First-principles data

| compound | symmetry | system | method | result |
|---|---|---|---|---|
| Sn2FeMn5 | Amm2, no. 38 | - | DFT-PBE | net magnetic moment 1.3 μB per atom |
| ReMo3S4Se4 | P3m1, no. 156 | -1% biaxial strain in the (0001) plane | r²SCAN+rVV10 | density of states within about 0.4 eV of the Fermi level 0.243 states/eV per atom |